Zr2Ta2C3 in R-3m by DFT (r2SCAN) → net magnetization 0.00 Bohr magnetons per atom
zincblende zinc(II) sulfide in F4̄3m by strained cells' stresses (r2SCAN+rVV10) → longitudinal modulus M passed to AMSET 129 GPa
Sc₅O₅N in C2/m by DFT (r2SCAN) → net magnetization 0.00 Bohr magnetons per atom
Sn₃GaCa₄ in Pmm2 by DFT (r2SCAN) → volume 29.4 Å³/atom
Zn₂CdMg₂S₅ in I4̄m2 by DFT (r2SCAN) → lattice thermal conductivity along the most conductive direction at 300 K (BTE, r2SCAN) 10.64 W/m·K
ZnPd₅P in P4/mmm by G0W0@r2SCAN → excited-electron lifetime at 2 eV from one-shot GW 12.8 fs, electron IMFP at 2 eV (G0W0) 8.8 nm, electron IMFP at 5 eV (G0W0) 2.4 nm, τh at 2 eV (G₀W₀) 5.3 fs, G0W0 hole inelastic mean free path at 2 eV 1.23 nm
SnZr₃N in Cmcm by DFT (r2SCAN) → elastic shear modulus 70 GPa, modulus of elasticity in tension 181 GPa
BiBeY in Cmcm by r2SCAN+rVV10 → plasma frequency ωp along a 3.11 eV, intraband plasma frequency for b-axis polarisation 1.40 eV, unscreened plasma frequency along c 6.53 eV, maximum directional plasma frequency ωp,max 6.53 eV
cubic GeTe in Fm-3m, (100) surface by r2SCAN+rVV10 → ionization potential (IP) 4.40 eV
CaNiIn2 in Cmcm, (130) surface, no spin by DFT (r2SCAN) → electron work function 3.67 eV
SnDyO₃Cl in C2/m by r2SCAN+rVV10 → formation energy from the elements -2.71 eV/atom
Ag4O3 in I41/amd by DFT (r2SCAN) → formation energy from the elements -0.14 eV/atom
BiNiO3 in P-1 by r2SCAN+U (remark: without scattering by spins) → lattice thermal conductivity along the a axis at 300 K from the Boltzmann transport equation with r2SCAN+U 3.51 W/m·K, lattice contribution to the thermal conductivity along b at 300 K (Peierls–Boltzmann equation, r2SCAN with a Hubbard U correction) 2.98 W/m·K, c-axis lattice thermal conductivity at 300 K from the Boltzmann transport equation with r2SCAN+U 3.04 W/m·K, largest eigenvalue of κ_lat (r2SCAN+U, phonon BTE, T = 300 K) 3.86 W/m·K, κl,avg (300 K, isotopically pure, BTE, r²SCAN+U) 3.19 W/m·K
PrPtAl in P-62m by DFT (r2SCAN) → elastic shear modulus 37 GPa, modulus of elasticity in tension 100 GPa
ZnBa₃O in Pm3̄m by DFT (r2SCAN) → bulk modulus B0 32 GPa
NaTlNiF6 in P-31c by r2SCAN+U (remark: the magnetic order is undecided) → net magnetization 0.22 Bohr magnetons per atom